Calculated properties

r²SCAN+rVV10 with HSE06 band edges run on ZrRu(110) contact on Se(10-10) (remark: this method failed a lab check: a barrier's change between two metals on one substrate) finished: electron barrier = 0.88 eV, hole barrier = 0.69 eV
r²SCAN with hybrid band edges run on a-Zr0.9P0.1O2.05 on a 4H-SiC substrate (remark: a learned potential made the glass; this method failed a lab check: barrier for electrons) finished: electron barrier = 0.452 eV
r²SCAN with HSE06 band edges run on TiRu in contact with β-Ga2O3(100) (remark: this method failed its lab check) finished: electron barrier = -0.01 eV, hole barrier = 4.19 eV
r²SCAN+rVV10 with HSE06 band edges run on CoB(001) contact on BeO(10-10) (remark: this method failed a lab check: a barrier's change between two metals on one substrate) finished: electron barrier = 5.11 eV, hole barrier = 4.49 eV
r²SCAN with HSE06 band edges run on LaCo5 in contact with 3C-SiC(100) (remark: this method failed its lab check) finished: electron barrier = 0.28 eV, hole barrier = 1.95 eV
r²SCAN+rVV10 with HSE06 band edges run on HfW2(110) contact on Cu2GeS3(010) (remark: this method failed a lab check: a barrier's change between two metals on one substrate) finished: electron barrier = 0.23 eV, hole barrier = 1.00 eV
r²SCAN+rVV10 with HSE06 band edges run on PtSn2(110) contact on AgAlTe2(101) (remark: this method failed a lab check: a barrier's change between two metals on one substrate) finished: electron barrier = 1.13 eV, hole barrier = 0.83 eV
r²SCAN with HSE06 band edges run on C49-TiSi2 in contact with AlAs(110) (remark: this method failed a lab check: a barrier's change between two contacts on one III–V crystal; this method failed a lab check: a barrier's change between two nitrides or other such compounds on Si or Ge) finished: electron barrier = 0.65 eV, hole barrier = 1.35 eV
r²SCAN+rVV10 with HSE06 band edges run on monolayer arsenene on Ru(10-11) (remark: the sheet didn't stay whole; this method failed a lab check: a barrier's change between two contacts, against spectra) finished: electron barrier = 0.973 eV, hole barrier = 1.132 eV
r²SCAN+rVV10 with HSE06 band edges run on Pt5Se4(001) contact on Gd3BiO3(100) (remark: this method failed a lab check: a barrier's change between two metals on one substrate; 4f levels left out) finished: electron barrier = 1.03 eV, hole barrier = -0.41 eV
r²SCAN with HSE06 band edges run on V3Si in contact with AlN(000-1) (remark: this method failed its lab check) finished: electron barrier = 2.43 eV, hole barrier = 3.18 eV
r²SCAN+rVV10 with HSE06 band edges run on Fm-3m Ca(111) on Pmn21 Cu2CdSiSe4(010) (remark: this method failed a lab check: a barrier's change between two metals on one substrate) finished: electron barrier = 0.50 eV, hole barrier = 1.07 eV
r²SCAN+rVV10 with HSE06 band edges run on Cr2AlC(10-10) contact on BaPdS2(110) (remark: this method failed a lab check: a barrier's change between two metals on one substrate) finished: electron barrier = -0.02 eV, hole barrier = 1.22 eV
r²SCAN+rVV10 with HSE06 band edges run on Cu(110)/ML ZrS2 (remark: this method failed a lab check: a barrier's change between two contacts, against spectra) finished: electron barrier = 0.334 eV, hole barrier = 1.652 eV
r²SCAN+rVV10 with HSE06 band edges run on Pb(001) on top of C(110) (diamond type) finished: electron barrier = 3.97 eV
r²SCAN+rVV10 with HSE06 band edges run on Pbcn FeAl3Si2(110) on Pnnm CaCl2(110) (remark: this method failed a lab check: a barrier's change between two metals on one substrate) finished: electron barrier = 2.22 eV, hole barrier = 4.83 eV